DFT results

According to PBEsol, a (100) surface slab of Rh₃Sn₄ (thickness of about 12 Å, with substitution of the outermost Rh by Ni) has a ⟨d_NN⟩ of 2.570 Å, a z_max − z_min of the atomic positions of 10.68 Å and a first-neighbor distance from a substitutional site to the film's host atoms of 2.488 Å.

At the r2SCAN level, ordered Mg₀.₅Zn₀.₅S(110) surface (I-42d) (t_film = 3.9 Å) shows a ⟨d_NN⟩ of 2.264 Å, an extent of the slab's atomic coordinates along the surface normal of 2.295 Å and a minimum nearest-neighbour distance of 2.208 Å.

According to HSE06, CsNa₂TaS₄(100) surface (I-42m) (t_film = 10.8 Å) has a ⟨d_NN⟩ of 2.551 Å, an extent of the slab's atomic coordinates along the surface normal of 9.989 Å and a minimum nearest-neighbour distance of 2.251 Å.

At the PBEsol level, a (010) film of Sc2ZrNiAu2Al3 (about 12 Å thick ({10-10} on the underlying hexagonal axes), with Hg for the outermost Au) shows a ⟨d_NN⟩ of 2.629 Å, a z_max − z_min of the atomic positions of 10.98 Å and a first-neighbor distance from a substitutional site to the film's host atoms of 2.837 Å.

At the r2SCAN level, Ti₅CN₄(110) surface (I4/mmm) (t_film = 6.3 Å) shows a ⟨d_NN⟩ of 2.059 Å, an extent of the slab's atomic coordinates along the surface normal of 4.434 Å and a minimum nearest-neighbour distance of 1.982 Å.

At the PBEsol level, a (11-20) surface slab of TiMoC (thickness of about 8 Å, with substitution of the outermost Ti by Al) shows a ⟨d_NN⟩ of 2.029 Å, a z_max − z_min of the atomic positions of 6.023 Å and a first-neighbor distance from a substitutional site to the film's host atoms of 2.055 Å.

According to PBEsol, a (11-20) surface slab of PtAu₃ (slab thickness ca. 7 Å, Miller indices {110} in the underlying cubic lattice, Pd substitution at the outermost Au positions) has a ⟨d_NN⟩ of 2.672 Å, a z_max − z_min of the atomic positions of 5.391 Å and a first-neighbor distance from a substitutional site to the film's host atoms of 2.684 Å.

According to r2SCAN, Sr₂TaO₄(100) surface (I4/mmm) (t_film = 6.0 Å) has a ⟨d_NN⟩ of 2.120 Å, an extent of the slab's atomic coordinates along the surface normal of 3.985 Å and a minimum nearest-neighbour distance of 1.967 Å.

At the r2SCAN level, Au₂Sn(101) surface (I4/mmm) (t_film = 10.2 Å) shows a ⟨d_NN⟩ of 2.782 Å, an extent of the slab's atomic coordinates along the surface normal of 8.653 Å and a minimum nearest-neighbour distance of 2.729 Å.

According to HSE06, the (110) surface of ZnPo (F-43m) (6.7 Å film) has a ⟨d_NN⟩ of 2.707 Å, an extent of the slab's atomic coordinates along the surface normal of 4.851 Å and a minimum nearest-neighbour distance of 2.697 Å.

According to r2SCAN, Ca₃Pd₂Ga₃Ge(10-10) surface (P-62m) (t_film = 18.8 Å) has a ⟨d_NN⟩ of 2.772 Å, an extent of the slab's atomic coordinates along the surface normal of 17.67 Å and a minimum nearest-neighbour distance of 2.568 Å.

According to r2SCAN, SrScPd₂Al(100) surface (I-4m2) (t_film = 4.3 Å) has a ⟨d_NN⟩ of 2.605 Å, an extent of the slab's atomic coordinates along the surface normal of 2.985 Å and a minimum nearest-neighbour distance of 2.447 Å.

At the HSE06+D3 level, a two-dimensional (2D) nanosheet of 12H polytype of CdI₂ (P-3m1) (2-layer-thick film) shows a ⟨d_NN⟩ of 3.003 Å, a z_max − z_min of the atomic positions of 10.55 Å and an average interlayer spacing of 7.125 Å.

At the r2SCAN level, the (11-20) surface of MgHf4InN2 (P-6m2) (4.8 Å film) shows a ⟨d_NN⟩ of 2.353 Å, an extent of the slab's atomic coordinates along the surface normal of 3.312 Å and a minimum nearest-neighbour distance of 2.059 Å.

At the r2SCAN level, Ni₂Cu(001) surface (I4₁/amd) (t_film = 5.2 Å) shows a ⟨d_NN⟩ of 2.435 Å, an extent of the slab's atomic coordinates along the surface normal of 3.495 Å and a minimum nearest-neighbour distance of 2.415 Å.

At the r2SCAN level, ThCr2Si2-type BaRh₂As₂(101) surface (t_film = 7.7 Å) shows a ⟨d_NN⟩ of 2.571 Å, an extent of the slab's atomic coordinates along the surface normal of 6.627 Å and a minimum nearest-neighbour distance of 2.351 Å.

According to HSE06, VGaO₃(110) surface (Cmcm) (t_film = 9.0 Å) (remark: not the ground state) has a ⟨d_NN⟩ of 1.866 Å, an extent of the slab's atomic coordinates along the surface normal of 9.574 Å and a minimum nearest-neighbour distance of 1.710 Å.

At the HSE06 level, the (100) surface of NaFeF3 (Pnma) (8.5 Å film) shows a ⟨d_NN⟩ of 2.033 Å, an extent of the slab's atomic coordinates along the surface normal of 7.502 Å and a minimum nearest-neighbour distance of 1.898 Å.

At the PBEsol level, FeNi₂(110) surface (I4/mmm) (t_film = 8.7 Å) shows a ⟨d_NN⟩ of 2.430 Å, an extent of the slab's atomic coordinates along the surface normal of 7.032 Å and a minimum nearest-neighbour distance of 2.415 Å.

At the HSE06 level, the (010) surface of Cu2HgSiS3Se (Cm) (3.9 Å film) shows a ⟨d_NN⟩ of 2.215 Å, an extent of the slab's atomic coordinates along the surface normal of 3.549 Å and a minimum nearest-neighbour distance of 2.136 Å.

According to r2SCAN, Heusler YCu₂In(110) surface (Fm-3m) (t_film = 4.6 Å) has a ⟨d_NN⟩ of 2.724 Å, an extent of the slab's atomic coordinates along the surface normal of 2.799 Å and a minimum nearest-neighbour distance of 2.702 Å.

At the HSE06 level, CaMgS₂(001) surface (Cmcm) (t_film = 13.7 Å) shows a ⟨d_NN⟩ of 2.538 Å, an extent of the slab's atomic coordinates along the surface normal of 11.19 Å and a minimum nearest-neighbour distance of 2.417 Å.

According to r2SCAN, the (110) surface of SrCa2Au3 (P4/mmm) (7.7 Å film) has a ⟨d_NN⟩ of 3.058 Å, an extent of the slab's atomic coordinates along the surface normal of 5.501 Å and a minimum nearest-neighbour distance of 2.970 Å.

According to r2SCAN, MgCu₅(10-10) surface (R32) (t_film = 7.8 Å) has a ⟨d_NN⟩ of 2.460 Å, an extent of the slab's atomic coordinates along the surface normal of 7.089 Å and a minimum nearest-neighbour distance of 2.368 Å.

At the PBEsol level, the (11-20) surface of ZrTi3C2S2 (P3m1) (6.5 Å film) shows a ⟨d_NN⟩ of 2.161 Å, an extent of the slab's atomic coordinates along the surface normal of 5.486 Å and a minimum nearest-neighbour distance of 2.039 Å.

At the PBEsol level, the (11-20) surface of Sc2MnRh3 (P-3m1) (8.8 Å film) shows a ⟨d_NN⟩ of 2.621 Å, an extent of the slab's atomic coordinates along the surface normal of 6.791 Å and a minimum nearest-neighbour distance of 2.560 Å.

According to PBEsol, MnFe₂Ni(100) surface (I4/mmm) (t_film = 3.5 Å) has a ⟨d_NN⟩ of 2.359 Å, an extent of the slab's atomic coordinates along the surface normal of 2.557 Å and a minimum nearest-neighbour distance of 2.329 Å.

At the PBEsol level, a (11-20) surface slab of HgBiAs (thickness of about 8 Å, with substitution of the outermost Hg by Zn) shows a ⟨d_NN⟩ of 2.660 Å, a z_max − z_min of the atomic positions of 6.600 Å and a first-neighbor distance from a substitutional site to the film's host atoms of 2.670 Å.

According to HSE06, ordered Cd₀.₆Zn₀.₄S(100) surface (Imm2) (t_film = 7.9 Å) has a ⟨d_NN⟩ of 2.361 Å, an extent of the slab's atomic coordinates along the surface normal of 6.353 Å and a minimum nearest-neighbour distance of 2.269 Å.

According to r2SCAN, CaYPd₄Al₂(11-20) surface (P-6m2) (t_film = 10.8 Å) has a ⟨d_NN⟩ of 2.636 Å, an extent of the slab's atomic coordinates along the surface normal of 8.812 Å and a minimum nearest-neighbour distance of 2.505 Å.

At the r2SCAN level, Cu₂ZnGeS₂Se₂(010) surface (Pmn2₁) (t_film = 13.2 Å) shows a ⟨d_NN⟩ of 2.288 Å, an extent of the slab's atomic coordinates along the surface normal of 11.32 Å and a minimum nearest-neighbour distance of 2.212 Å.

At the r2SCAN level, ordered Sr₁.₅Ca₀.₅Zn(110) surface (P4mm) (t_film = 8.1 Å) shows a ⟨d_NN⟩ of 3.226 Å, an extent of the slab's atomic coordinates along the surface normal of 5.715 Å and a minimum nearest-neighbour distance of 3.040 Å.